{"compound": "Zn2Cr2O7", "space_group": "C2/c", "method": "r2SCAN+U", "shear modulus [GPa]": 30.0, "Young's modulus [GPa]": 76.4, "Poisson ratio": 0.27, "density [g/cm³]": 4.14, "hydrostatic bulk modulus [GPa]": 37.9, "universal anisotropy index": 2.6}
{"compound": "CaW2Al4", "space_group": "I4/mmm", "method": "DFT (r2SCAN)", "shear modulus [GPa]": 95.0, "Young's modulus [GPa]": 232, "Poisson ratio": 0.22, "density [g/cm³]": 7.08, "hydrostatic bulk modulus [GPa]": 137, "universal anisotropy index": 0.17}
{"compound": "Fe6Al2C", "space_group": "P4/mmm", "method": "DFT (r2SCAN)", "shear modulus [GPa]": 77.4, "Young's modulus [GPa]": 200, "Poisson ratio": 0.29, "density [g/cm³]": 6.41, "hydrostatic bulk modulus [GPa]": 158, "universal anisotropy index": 1.2}
{"compound": "Zn2Ga5Al4", "space_group": "P-1", "method": "DFT (r2SCAN)", "shear modulus [GPa]": 6.4, "Young's modulus [GPa]": 18.8, "Poisson ratio": 0.46, "density [g/cm³]": 5.43, "hydrostatic bulk modulus [GPa]": 70.7, "universal anisotropy index": 6.5}
{"compound": "Fe5RuAl6", "space_group": "P2/m", "method": "DFT (r2SCAN)", "shear modulus [GPa]": 98.5, "Young's modulus [GPa]": 241, "Poisson ratio": 0.22, "density [g/cm³]": 6.02, "hydrostatic bulk modulus [GPa]": 143, "universal anisotropy index": 0.59}
{"compound": "BaLa2Se4", "space_group": "I-42d", "method": "r2SCAN+rVV10", "shear modulus [GPa]": 31.5, "Young's modulus [GPa]": 80.1, "Poisson ratio": 0.27, "density [g/cm³]": 6.13, "hydrostatic bulk modulus [GPa]": 58.4, "universal anisotropy index": 0.29}
{"compound": "Nb3V", "space_group": "Fm-3m", "method": "DFT (r2SCAN)", "shear modulus [GPa]": 40.2, "Young's modulus [GPa]": 111, "Poisson ratio": 0.38, "density [g/cm³]": 7.95, "hydrostatic bulk modulus [GPa]": 157, "universal anisotropy index": 1.0}
{"compound": "ZnNi4O5", "space_group": "C2/m", "method": "r2SCAN+U", "shear modulus [GPa]": 99.7, "Young's modulus [GPa]": 258, "Poisson ratio": 0.29, "density [g/cm³]": 6.81, "hydrostatic bulk modulus [GPa]": 209, "universal anisotropy index": 0.05}
{"compound": "ErAu2", "space_group": "I4/mmm", "method": "DFT (r2SCAN)", "shear modulus [GPa]": 44.6, "Young's modulus [GPa]": 118, "Poisson ratio": 0.33, "density [g/cm³]": 15.4, "hydrostatic bulk modulus [GPa]": 115, "universal anisotropy index": 0.85}
{"compound": "BaZr4S8", "space_group": "R-3m", "method": "r2SCAN+rVV10", "shear modulus [GPa]": 27.2, "Young's modulus [GPa]": 67.3, "Poisson ratio": 0.24, "density [g/cm³]": 3.64, "hydrostatic bulk modulus [GPa]": 39.6, "universal anisotropy index": 1.7}
{"compound": "ZrNi5P2", "space_group": "Immm", "method": "DFT (r2SCAN)", "shear modulus [GPa]": 84.5, "Young's modulus [GPa]": 223, "Poisson ratio": 0.32, "density [g/cm³]": 7.63, "hydrostatic bulk modulus [GPa]": 205, "universal anisotropy index": 0.45}
{"compound": "ScNi9Al2", "space_group": "P4/mmm", "method": "DFT (r2SCAN)", "shear modulus [GPa]": 93.0, "Young's modulus [GPa]": 239, "Poisson ratio": 0.29, "density [g/cm³]": 7.60, "hydrostatic bulk modulus [GPa]": 187, "universal anisotropy index": 0.96}
{"compound": "Sr4Ca3Pd2", "space_group": "C2/m", "method": "DFT (r2SCAN)", "shear modulus [GPa]": 9.8, "Young's modulus [GPa]": 25.3, "Poisson ratio": 0.29, "density [g/cm³]": 3.29, "hydrostatic bulk modulus [GPa]": 20.1, "universal anisotropy index": 0.57}
{"compound": "La3RhTe2", "space_group": "I4/mmm", "method": "r2SCAN+rVV10", "shear modulus [GPa]": 27.2, "Young's modulus [GPa]": 70.1, "Poisson ratio": 0.29, "density [g/cm³]": 6.73, "hydrostatic bulk modulus [GPa]": 55.3, "universal anisotropy index": 1.5}
{"compound": "YRh4Sn3", "space_group": "R-3m", "method": "DFT (r2SCAN)", "shear modulus [GPa]": 39.4, "Young's modulus [GPa]": 107, "Poisson ratio": 0.36, "density [g/cm³]": 9.94, "hydrostatic bulk modulus [GPa]": 109, "universal anisotropy index": 0.97}
{"compound": "KC2O4N5·2H2O", "space_group": "P1", "method": "r2SCAN+rVV10", "shear modulus [GPa]": 5.8, "Young's modulus [GPa]": 15.8, "Poisson ratio": 0.36, "density [g/cm³]": 1.96, "hydrostatic bulk modulus [GPa]": 15.3, "universal anisotropy index": 11}